Calculated properties

Within DFT (r2SCAN), C_O near the a-HfO$_{2}$/a-In$_{3}$GaZn$_{2}$O$_{8}$ interface (0.5 Å into the a-In$_{3}$GaZn$_{2}$O$_{8}$ from interface 1) (remark: one site in one model; one charge is only metastable; includes a wider rearrangement of the stack; the same calculation in HSE06 missed its lab check) is found to have a (+2/+1) charge transition level above the VBM of amorphous In$_{3}$GaZn$_{2}$O$_{8}$ of 2.56 eV.